{"formula": "a-InGaO (In:Ga = 1:5)", "case": "O atom (bonded to 1 In and 2 Ga at 1.87 to 2.11 Å) (the higher in coupling of 2 such), non-defective cell, melt-quench realization 1", "xc": "LAK on r2SCAN geometries", "remark": "such values missed their lab check; a learned potential made the glass", "C_Q(¹⁷O) [MHz]": 4.94}
{"formula": "Sn substituting for one Al atom at a depth of 4.0 Å in Al-terminated Al3Ta(110)", "xc": "RPBE on rescaled rev-vdW-DF2 geometries", "remark": "the same calculation in rev-vdW-DF2 missed its lab check on pure metals", "energy to substitute tin for aluminum, with solid α-tin and solid aluminum as reservoirs [eV]": 1.47}
{"formula": "one Y atom on a substrate-free GaS single layer with an isolated S vacancy in the uppermost S plane", "xc": "HSE06+rVV10 on r2SCAN+rVV10 geometries", "remark": "the same calculation in r2SCAN+rVV10 missed its lab check; may not be converged; a lower state that displaces an atom of the sheet isn't counted", "adsorption energy at the most stable site, relative to the isolated atom (positive = bound) [eV]": 4.15, "energy at the global minimum site vs. adatom on the pristine sheet [eV]": -2.46}
{"formula": "aqueous [Sn(C5H7O2)(OH)3(H2O)]", "case": "octahedral, singlet, ligand bound by 2 carbonyl O; ligand, in any protonation state: acetylacetonate", "xc": "B3LYP-D4/C-PCM with 12 explicit outer waters", "mean bond length from Sn to the ligand's carbonyl O [Å]": 2.115, "mean Sn–OH bond distance [Å]": 2.033, "⟨r(Sn–OH2)⟩ [Å]": 2.207, "hydrogen-bond number N_HB (donor: solute, acceptor: outer waters)": 5, "count of accepted hydrogen bonds from outer-sphere water": 5}
{"formula": "PdSi", "sg": "Pnma", "case": "0.2 at.% excess Pd", "xc": "r2SCAN + transition-state theory with r2SCAN vibrations", "remark": "this method missed its lab check on diffusion in compounds; a lower path may exist", "activation energy for net-transport (not tracer) diffusion of Si along the a axis at 300 °C [eV]": 1.09, "log10 of the mass-transport (non-tracer) diffusion coefficient of Si along the a axis in cm²/s at 100 °C": -18.3, "log10 of the mass-transport (non-tracer) diffusion coefficient of Si along the a axis in cm²/s at 300 °C": -13.1, "log10 of the mass-transport (non-tracer) diffusion coefficient of Si along the a axis in cm²/s at 400 °C": -11.7, "pre-exponential factor of the net-transport (not tracer) diffusion coefficient of Si along a [cm²/s]": 0.0003, "activation volume ΔV* of the net-transport diffusion coefficient of Si along a (not the tracer coefficient) [atomic volumes]": 0.37}
{"formula": "WCl5···SiH3N(CH3)2 reactant complex on the gas-phase ligand-exchange pathway to W(N(CH3)2)Cl4 + SiH3Cl", "case": "total electron spin 1/2", "xc": "ωB97M-V//ωB97X-D3(BJ)", "remark": "not checked against measurements; strong spin-orbit coupling is left out", "relative enthalpy at 298 K (vs. separated reactants) [kJ mol⁻¹]": -86.9}
{"formula": "hydrolytic Si–O bond scission of Si(OCH2CH3)3-OCH2CH3 by H3O⁺ in aqueous acid", "case": "3 additional explicit water molecules, 1 M etchant, associative mechanism", "xc": "ωB97M-V/C-PCM//B3LYP-D4", "remark": "this method missed its lab check; the change with temperature is unreliable; probably too high, as the hydronium must stay beside the bond", "log10 of the pseudo-first-order Eyring rate constant per bond in s⁻¹ at 80 °C and 1 mol/L etchant": 0.1, "log10 of the pseudo-first-order Eyring rate constant per bond in s⁻¹ at 160 °C and 1 mol/L etchant": 0.6}
{"formula": "reaction GeF2Br2(g) + e⁻ → GeF2Br(g) + Br⁻(g)", "xc": "CCSD(T)//ωB97X-D3(BJ)", "remark": "not checked against measurements", "thermochemical threshold E_th(0 K) [eV]": 0.06}